rev-vdW-DF2 gives CH2C adspecies on the Si-terminated (011) surface of IrSi (cell axes b < a < c) a shortest C–Ir bond length between adsorbate and surface of 1.97 angstrom, a shortest C–Si bond length between adsorbate and surface of 2.03 angstrom, a C–C bond distance in the adsorbate of 1.44 angstrom and an internal C-H bond length of the adsorbate of 1.10 angstrom.
PBEsol + Boltzmann transport gives A15 Mo3Sn (remark: the same calculation in r2SCAN missed its lab check) a phonon contribution to the electrical resistivity at 295 K of 17.1 μΩ·cm, a phonon contribution to the electrical resistivity at 373 K of 22.1 μΩ·cm and a phonon contribution to the electrical resistivity at 673 K of 40.9 μΩ·cm.